First-principles data

HgIn₄P₄Te (R3m) / PET-OMat-S (machine-learned potential) / GH: 24.63 GPa / Young's modulus (Voigt–Reuss–Hill average): 63.65 GPa / elastic constant C11: 88.67 GPa / elastic constant C12: 31.85 GPa / elastic constant C13: 28.94 GPa / elastic constant C33: 102.9 GPa
ordered In₀.₄Ga₀.₆P (Imm2), (100)-plane biaxial strain: -1.6% / r2SCAN / volume per atom: 22 Å^3/atom